At the DD-PBE0 on HSE06 geometries level, Oᵢ-Si_Hf in monoclinic HfO₂ (charge +1, spin 1/2, about C1 symmetry, nucleus: O with 1 O at 1.32 Å, 1 Si at 1.83 Å and 1 Hf at 2.68 Å, part of the defect and with the most spin) (remark: the sign means little, as η is near 1) shows a ¹⁷O C_Q of 12.1 MHz.
According to r2SCAN on HSE06 geometries, the Cu_Zr defect in monoclinic ZrO₂ (charge +1, spin 1, about C1 symmetry, nucleus: O with 1 Cu at 1.80 Å and 2 Zr at 2.10 to 2.23 Å, 2.6 Å from the atom with the most spin) (remark: a lower, rearranged state exists) has a ¹⁷O C_Q of -7.40 MHz and a ∫(ρ↑ − ρ↓) dV over the atom's Voronoi cell of 0.054 electrons.
At the r2SCAN on HSE06 geometries level, the N_O defect in rutile SnO₂ (charge +1, spin 1, about Cs symmetry, nucleus: O with 3 Sn at 2.07 to 2.08 Å, 2.73 Å from the atom with the most spin, mean of 2 alike) (remark: this charge is never the stable one) shows a ¹⁷O C_Q of 5.29 MHz and a ∫(ρ↑ − ρ↓) dV over the atom's Voronoi cell of 0.077 electrons.
At the r2SCAN on HSE06 geometries level, the Ca_In defect in bixbyite In₂O₃ (charge +1, spin 1, on the In site with 6 O at a mean 2.18 Å, about Ci symmetry, nucleus: O with 4 In at 2.12 to 2.25 Å, 2.73 Å from the atom with the most spin, mean of 2 alike) (remark: a lower, rearranged state exists) shows a ¹⁷O C_Q of -2.42 MHz and a ∫(ρ↑ − ρ↓) dV over the atom's Voronoi cell of 0.099 electrons.
At the r2SCAN on HSE06 geometries level, Fᵢ-Mg_Si in quartz (SiO₂) in No. 154 (charge -2, spin 1/2, about C1 symmetry, nucleus: O with 2 Si at 1.59 to 1.69 Å, 2.34 Å from the atom with the most spin) shows a ¹⁷O C_Q of -4.36 MHz and a ∫(ρ↑ − ρ↓) dV over the atom's Voronoi cell of 0.063 electrons.
At the r2SCAN on HSE06 geometries level, V_O-V_Ge in tetragonal GeO₂ (charge -1, spin 1/2, about Cs symmetry, nucleus: O with 3 Ge at 1.87 to 1.92 Å, 2.65 Å from the atom with the most spin, mean of 2 alike) shows a ¹⁷O C_Q of 7.32 MHz and a ∫(ρ↑ − ρ↓) dV over the atom's Voronoi cell of 0.023 electrons.
According to r2SCAN on HSE06 geometries, V_O-Cu_Zn in ZnO (charge +2, spin 1/2, about Cs symmetry, nucleus: O with 1 Cu at 1.89 Å and 3 Zn at 1.99 to 2.02 Å, 1.89 Å from the atom with the most spin) has a ¹⁷O C_Q of -3.00 MHz and a ∫(ρ↑ − ρ↓) dV over the atom's Voronoi cell of 0.135 electrons.
At the r2SCAN on HSE06 geometries level, the C_O defect in hexagonal La₂O₃ in No. 164 (charge -1, spin 1/2, on the O site with 6 La at a mean 2.73 Å, about D3d symmetry, nucleus: O with 4 La at 2.35 to 2.39 Å, 3.2 Å from the atom with the most spin, mean of 6 alike) shows a ¹⁷O C_Q of 0.13 MHz and a ∫(ρ↑ − ρ↓) dV over the atom's Voronoi cell of 0.008 electrons.
According to r2SCAN on HSE06 geometries, Hᵢ-F_O in monoclinic ZrHfO₄ in No. 7 (polar orthorhombic phase, Hf and Zr in alternate (001) planes, charge -1, spin 1/2, on the O site with 1 Hf and 2 Zr at a mean 2.11 Å, about C1 symmetry, nucleus: O with 2 Hf at 2.11 to 2.22 Å and 2 Zr at 2.15 to 2.27 Å, 2.15 Å from the atom with the most spin) (remark: this charge is never the stable one) has a ¹⁷O C_Q of -1.40 MHz and a ∫(ρ↑ − ρ↓) dV over the atom's Voronoi cell of 0.041 electrons.
At the r2SCAN on HSE06 geometries level, a vacancy of Al in α-Al2O3 in R-3c (charge -2, spin 1/2, about C1 symmetry, nucleus: O with 4 Al at 1.86 to 2.04 Å, 2.5 Å from the atom with the most spin) (remark: the sign means little, as η is near 1) shows a ¹⁷O C_Q of -0.93 MHz.
According to r2SCAN on HSE06 geometries, N on O's site in MgO in Fm-3m (charge +2, spin 1/2, about C2v symmetry, nucleus: O with 1 N at 1.46 Å and 4 Mg at 1.98 to 2.29 Å, 1.46 Å from the atom with the most spin) (remark: this charge is never the stable one) has a ¹⁷O C_Q of -13.6 MHz and a ∫(ρ↑ − ρ↓) dV over the atom's Voronoi cell of 0.124 electrons.
At the r2SCAN on HSE06 geometries level, the Hᵢ defect in rutile (TiO₂) (charge 0, spin 1/2, about C1 symmetry, nucleus: O with 3 Ti at 1.89 to 2.05 Å, 2.05 Å from the atom with the most spin) (remark: the sign means little, as η is near 1) shows a ¹⁷O C_Q of 1.30 MHz.
According to r2SCAN on HSE06 geometries, Oᵢ-Al_Ga in β-Ga₂O₃ (charge -1, spin 1/2, on the Ga site with 6 O at a mean 2.00 Å, about C1 symmetry, nucleus: O with 2 Ga at 1.99 to 2.00 Å and 2 O at 2.12 to 2.13 Å, part of the defect and with the most spin) (remark: this charge is never the stable one) has a ¹⁷O C_Q of -8.97 MHz and a ∫(ρ↑ − ρ↓) dV over the atom's Voronoi cell of 0.655 electrons.
At the r2SCAN on HSE06 geometries level, the Oᵢ defect in monoclinic ZnGaInO₄ in No. 10 (Ga and Zn ordered in rows, charge +1, spin 1/2, about Cs symmetry, nucleus: O with 1 O at 1.31 Å and 2 In at 2.27 Å, part of the defect, 1.31 Å from the atom with the most spin) (remark: the state is in doubt) shows a ¹⁷O C_Q of 15.5 MHz and a ∫(ρ↑ − ρ↓) dV over the atom's Voronoi cell of 0.401 electrons.
At the r2SCAN on HSE06 geometries level, V_O-B_Si in orthorhombic Si₂N₂O in No. 36 (charge 0, spin 1/2, about C1 symmetry, nucleus: O with 2 Si at 1.62 Å, 3.78 Å from the atom with the most spin) shows a ¹⁷O C_Q of -5.09 MHz and a ∫(ρ↑ − ρ↓) dV over the atom's Voronoi cell of 0.003 electrons.